Compound & Space group & Method & Remark & Absorption threshold for vertical transitions at α = 1 μm⁻¹ [eV] & Computed optical absorption onset relative to Eg [eV] & Absorption threshold for vertical transitions at α = 10 μm⁻¹ [eV] & α_dir(589 nm) [per μm] & Ideal solar cell efficiency for a 0.5 μm thick absorber with direct absorption only [%] \\
\hline
Rb2UO4 & I4/mmm & r2SCAN shifted to the HSE06 gap + spin-orbit coupling & - & 3.84 & 0.59 & 4.47 & 0.00 & 0.3 \\
KTl₂NpBr₆ & P2₁/c & r2SCAN+rVV10 shifted to the HSE06 gap & - & 4.52 & 0.82 & 4.90 & 0.00 & 0.1 \\
GeN2Br2 & C2/m & r2SCAN+rVV10 shifted to the HSE06 gap & - & 3.59 & 0.44 & 3.83 & 0.00 & 0.8 \\
C₆H₆ClN₃O₂ & Pc & r2SCAN+rVV10 shifted to the HSE06 gap & - & 4.15 & 0.00 & 4.41 & 0.00 & 0.0 \\
K₃Y₂BiO₆ & C2/m & r2SCAN shifted to the HSE06 gap + spin-orbit coupling & - & 3.87 & 0.03 & 3.87 & 0.00 & 0.1 \\
C₁₀H₁₈O₇ & P2₁ & r2SCAN+rVV10 shifted to the HSE06 gap & - & 6.98 & 0.34 & 7.88 & 0.00 & 0.0 \\
CsRbTcF₆ & P3̄1c & r2SCAN shifted to the HSE06 gap & - & 6.01 & 1.50 & 7.69 & 0.00 & 0.0 \\
Ba₂Al₆O₁₁ & Pnnm & r2SCAN shifted to the HSE06 gap & - & 6.52 & 0.54 & 7.49 & 0.00 & 0.0 \\
TlBi(CO₃)₂ & C2/c & r2SCAN shifted to the HSE06 gap + spin-orbit coupling & - & 4.23 & 0.00 & 4.58 & 0.00 & 0.0 \\
CsZnAlF6 & Imma & r2SCAN shifted to the HSE06 gap & - & 9.03 & 1.47 & 9.56 & 0.00 & 0.0 \\
C₆H₁₄N₂O₂Si & P1̄ & r2SCAN+rVV10 shifted to the HSE06 gap & - & 6.09 & 0.16 & 6.18 & 0.00 & 0.0 \\
C₁₀H₆CrO₅ & P1̄ & r2SCAN+rVV10 shifted to the HSE06 gap & - & 3.39 & 0.02 & 3.51 & 0.00 & 1.7 \\
Mn3Si3O10 & C2/c & r2SCAN+U shifted to the HSE06 gap & - & 3.13 & 0.04 & 3.22 & 0.00 & 2.6 \\
RbHgF2 & Pm & r2SCAN shifted to the HSE06 gap & - & 4.12 & 1.02 & 4.28 & 0.00 & 0.0 \\
Li₂SnBr₄ & C2/m & r2SCAN+rVV10 shifted to the HSE06 gap & - & 3.21 & 0.17 & 3.83 & 0.00 & 2.6 \\
ZnBeS₂ & Cm & r2SCAN shifted to the HSE06 gap & - & 4.67 & 0.59 & 5.25 & 0.00 & 0.0 \\
CsErSiS₄ & P2₁2₁2₁ & r2SCAN+rVV10 shifted to the HSE06 gap & 4f levels left out & 4.22 & 0.26 & 4.61 & 0.00 & 0.0 \\
BaSO4 & Cmcm & r2SCAN shifted to the HSE06 gap & - & 8.40 & 0.92 & 8.65 & 0.00 & 0.0 \\
C₁₂H₁₀ClN₃O₄ & P1̄ & r2SCAN+rVV10 shifted to the HSE06 gap & - & 3.07 & 0.04 & 4.09 & 0.00 & 3.6 \\
Cd(NH₃)₂F₂ & C2/m & r2SCAN+rVV10 shifted to the HSE06 gap & - & 6.39 & 1.09 & 7.29 & 0.00 & 0.0 \\
C₆H₄N₂O₂S & P2₁/c & r2SCAN+rVV10 shifted to the HSE06 gap & - & 3.58 & 0.00 & 3.62 & 0.00 & 1.0 \\
Cd2GeBr6 & P-31m & r2SCAN+rVV10 shifted to the HSE06 gap & - & 3.97 & 0.68 & 4.12 & 0.00 & 0.1 \\
Ge(TeO₃)₂ & P2₁/c & r2SCAN shifted to the HSE06 gap & - & 5.45 & 0.07 & 5.54 & 0.00 & 0.0 \\
MnSnF₄ & P1̄ & r2SCAN+U shifted to the HSE06 gap & - & 4.72 & 0.42 & 5.03 & 0.00 & 0.0 \\